First-principles data

- LiH3SO5 [Cc]: a learned potential, harmonic, on a structure that the potential relaxed and DFT didn't lowest optical phonon at Γ (negative if imaginary) by a learned potential 28 cm⁻¹, highest phonon at Γ without the LO shift by a learned potential 3104 cm⁻¹, lowest phonon among the waves that double the cell (negative if imaginary) by a learned potential 21 cm⁻¹, most imaginary phonon (negative, or 0 if there is none) by a learned potential 0 cm⁻¹, top of the phonon spectrum by a learned potential 3119 cm⁻¹, mean phonon frequency by a learned potential 866 cm⁻¹